HgLiS₃Sb (Cc) by r2SCAN, of the electrons alone -> real part of the refractive index 2.762, refractive index anisotropy (Δn) 0.151
Cd₂LaLu (Fm3̄m) by anisotropic Eliashberg theory in PBEsol -> superconducting transition temperature from anisotropic Eliashberg theory 2.7 K
hexagonal barium diiodide by r2SCAN+rVV10 -> density 5.22 g cm⁻³, E_compound − E_competing phases -303 meV per atom, cohesive energy of the solid 3.81 eV per atom; vs experimental value: BaI2 (Pnma): cohesive energy = 3.55 eV per atom (heats of formation); BaI2 (orthorhombic, Pnma): density = 5.15 g/cm³ (298 K)
Bi₄HgSe₇ (C2/m) by r2SCAN+rVV10 -> mean atomic volume 28.5 Å^3/atom
InMg₃Sr₂ (P6₃/mmc) by DFT (r2SCAN) -> calculated energy band gap 0.00 eV
rubidium fluosilicate (Rb₂SiF₆) (Fm3̄m) by HSE06, on the structure from r2SCAN+rVV10, of the electrons alone, at long wavelengths -> refractive index from the HSE06 hybrid functional 1.376, birefringence at the HSE06 level 0.000; vs experimental value: refractive index = 1.3534 (at 589 nm)
B₂NaO₆Ta (R3̄c) by DFT (r2SCAN) -> heat of formation -2.73 eV per atom
HgHfF6 (I4/m) by DFT (r2SCAN) -> mean atomic volume 19.0 Å^3/atom
HfNbSi (Pnma) by DFT-PBEsol -> density 9.60 g cm⁻³, N(EF) 0.57 per eV per atom
Br₆Cu₂Sn (R3̄) by HSE06 with spin-orbit coupling -> E_inv (HSE06, negative for inverted bands) 1.15 eV, HSE06+SOC band gap 1.12 eV, topological energy gap from the HSE06 hybrid functional 0.00 eV
PdSTe (Pca2₁) by DFT (r2SCAN) -> density 6.11 g cm⁻³, E_compound − E_competing phases 35 meV per atom, cohesive energy of the solid 3.41 eV per atom
Cu2SnTe3 (Imm2) by r2SCAN+rVV10 -> magnetic moment 0.00 Bohr magnetons per atom